Calculated properties

formula, system, method, remark, result
amorphous InZnO_x (In/Zn = 1/5), "O atom (bonded to 4 Zn; 3.16 Å from the defect) at an O vacancy (charge 0; the missing O was bonded to 4 Zn; nearest metals Zn at 1.6 Å, Zn at 1.7 Å, Zn at 1.8 Å, Zn at 2.0 Å and Zn at 3.4 Å)", LAK on r²SCAN geometries, such values missed their lab check; a learned potential made the glass, C_Q(¹⁷O) 1.49 MHz
a-InGaZnO4 at a low density of 5.53 g/cm³, "O atom (bonded to 1 In and 3 Zn; 3.72 Å from the defect) at interstitial H (charge +1; as a hydroxyl; nearest metals Zn at 2.4 Å, Ga at 2.7 Å, Zn at 2.8 Å, Ga at 2.8 Å and Zn at 2.9 Å)", HSE06 on r²SCAN geometries, "such values missed their lab check; a learned potential made the glass; the sign means little, as η is near 1", C_Q(¹⁷O) 3.18 MHz
amorphous InZnO_x (In/Zn = 1/1), "O atom (bonded to 1 In and 2 Zn; 2.87 Å from the defect) at interstitial H (charge +1; as a hydroxyl; nearest metals In at 2.4 Å, Zn at 2.4 Å, In at 2.7 Å, Zn at 2.7 Å and In at 2.7 Å)", LAK on r²SCAN geometries, "such values missed their lab check; a learned potential made the glass; the sign means little, as η is near 1", C_Q(¹⁷O) -3.60 MHz
"In-Ga-Zn oxide (amorphous, 2:3:1 metal atomic ratio)", "O atom (bonded to 2 In and 2 Ga; 2.60 Å from the defect) at an O vacancy holding two H (charge 0; as two H on metals; the missing O was bonded to 1 In and 2 Ga; nearest metals Ga at 1.8 Å, In at 2.2 Å, Ga at 2.4 Å, Ga at 3.4 Å and Ga at 3.8 Å)", HSE06 on r²SCAN geometries, such values missed their lab check; a learned potential made the glass, C_Q(¹⁷O) 2.45 MHz
amorphous GaZnO_x (Ga/Zn = 1/1), "O atom (bonded to 1 Ga and 2 Zn; 2.62 Å from the defect) at interstitial H (charge -1; as H on metal; nearest metals Zn at 1.7 Å, Zn at 1.7 Å, Zn at 2.8 Å, Zn at 3.1 Å and Ga at 3.2 Å)", DFT-r2SCAN, "such values missed their lab check; a learned potential made the glass; usually not the lowest form at this charge; the sign means little, as η is near 1", C_Q(¹⁷O) 4.55 MHz; EFG asymmetry parameter η 0.92
amorphous InGaO_x (In/Ga = 3/1), "O atom (bonded to 4 In; 3.46 Å from the defect) at an O vacancy holding one H (charge +1; as H on metal; the missing O was bonded to 4 In; nearest metals In at 1.9 Å, In at 2.3 Å, In at 2.6 Å, In at 2.8 Å and In at 3.3 Å)", HSE06 on r²SCAN geometries, such values missed their lab check; a learned potential made the glass, C_Q(¹⁷O) 2.71 MHz
amorphous InGaO_x (In/Ga = 1/1), "O atom (bonded to 2 In and 1 Ga; 3.48 Å from the defect) at an O vacancy with one H 2.6 Å away (charge -1; as H on metal; the missing O was bonded to 2 In and 1 Ga; the metals nearest to the vacant site are Ga at 1.6 Å, In at 1.9 Å, In at 2.0 Å, Ga at 3.6 Å and In at 3.7 Å)", DFT-r2SCAN, "such values missed their lab check; a learned potential made the glass; metals trap two of the electrons, and in HSE06 such forms are almost never as stable as charge +1", C_Q(¹⁷O) 6.54 MHz; EFG asymmetry parameter η 0.27
amorphous In-Ga-Zn oxide (In:Ga:Zn = 1:4:1), "O atom (bonded to 2 Ga and 1 Zn at 1.90 to 2.07 Å), defect-free, quenched sample 7", DFT-r2SCAN, such values missed their lab check; a learned potential made the glass, C_Q(¹⁷O) 3.88 MHz; EFG asymmetry parameter η 0.61
amorphous In-Ga-Zn oxide (In:Ga:Zn = 2:1:3), "O atom (bonded to 1 In, 1 Ga and 1 Zn; 3.04 Å from the defect) at an O vacancy holding two H (charge +2; as one H on metal and a hydroxyl; the missing O was bonded to 1 Ga and 3 Zn; nearest metals Zn at 1.9 Å, Zn at 2.0 Å, Zn at 2.3 Å, Ga at 3.1 Å and Zn at 3.4 Å)", LAK on r²SCAN geometries, such values missed their lab check; a learned potential made the glass, C_Q(¹⁷O) 5.19 MHz
amorphous GaZnO_x (Ga/Zn = 1/2), "O atom (bonded to 1 Ga and 3 Zn; 2.65 Å from the defect) at an O vacancy (charge +2; the missing O was bonded to 1 Ga and 3 Zn; nearest metals Ga at 1.8 Å, Zn at 2.2 Å, Zn at 2.3 Å, Zn at 2.3 Å and Zn at 3.1 Å)", HSE06 on r²SCAN geometries, such values missed their lab check; a learned potential made the glass, C_Q(¹⁷O) 2.91 MHz
amorphous In-Ga-Zn oxide (In:Ga:Zn = 3:1:1), "O atom (bonded to 1 Ga and 2 Zn at 1.81 to 1.91 Å), defect-free, quenched sample 6", HSE06 on r²SCAN geometries, such values missed their lab check; a learned potential made the glass, C_Q(¹⁷O) 5.36 MHz
"In-Ga-Zn oxide (amorphous, 1:1:4 metal atomic ratio)", "O atom (neighbours Ga at 1.94 Å (which has 4 O), Ga at 1.94 Å (4 O), Zn at 2.06 Å (4 O), In at 2.25 Å (5 O); 3.15 Å from the defect) at an O vacancy holding two H (charge 0; as two H on metals; the missing O was bonded to 2 In and 2 Zn; nearest metals In at 2.0 Å, Zn at 2.1 Å, Zn at 2.2 Å, In at 2.9 Å and Ga at 3.1 Å)", DFT-r2SCAN, such values missed their lab check; a learned potential made the glass, C_Q(¹⁷O) -2.50 MHz; EFG asymmetry parameter η 0.54
amorphous In-Ga-Zn oxide (In:Ga:Zn = 2:1:1), "O atom (bonded to 1 In and 3 Ga; 3.03 Å from the defect) at an O vacancy with one H 2.1 Å away (charge -1; as H on metal; the missing O was bonded to 2 Ga and 1 Zn; the metals nearest to the vacant site are Ga at 1.6 Å, Zn at 1.9 Å, Ga at 1.9 Å, Ga at 2.7 Å and Zn at 3.4 Å)", DFT-r2SCAN, "such values missed their lab check; a learned potential made the glass; it may ionize in a larger cell; metals trap two of the electrons, and in HSE06 such forms are almost never as stable as charge +1", C_Q(¹⁷O) -1.73 MHz; EFG asymmetry parameter η 0.73
"In-Ga-Zn oxide (amorphous, 3:2:1 metal atomic ratio)", "O atom (bonded to 3 In; 3.43 Å from the defect) at an O vacancy (charge +2; the missing O was bonded to 1 In, 2 Ga and 1 Zn; nearest metals In at 2.3 Å, Zn at 2.4 Å, Ga at 2.6 Å, Ga at 2.7 Å and Ga at 3.1 Å)", LAK on r²SCAN geometries, such values missed their lab check; a learned potential made the glass, C_Q(¹⁷O) 4.86 MHz
amorphous InZnO_x (In/Zn = 1/3), "O atom (bonded to 3 In and 1 Zn; 3.48 Å from the defect) at interstitial H (charge +1; as a hydroxyl; nearest metals Zn at 2.4 Å, Zn at 2.5 Å, In at 2.6 Å, In at 2.9 Å and Zn at 2.9 Å)", HSE06 on r²SCAN geometries, such values missed their lab check; a learned potential made the glass; includes a lasting rearrangement of the glass, C_Q(¹⁷O) 2.60 MHz
amorphous In2O3, "O atom (bonded to 3 In; 3.66 Å from the defect) at an O vacancy (charge 0; the missing O was bonded to 3 In; nearest metals In at 1.9 Å, In at 2.0 Å, In at 2.3 Å, In at 2.5 Å and In at 3.4 Å)", HSE06 on r²SCAN geometries, such values missed their lab check; a learned potential made the glass; it may ionize in a larger cell; includes a lasting rearrangement of the glass, C_Q(¹⁷O) 2.83 MHz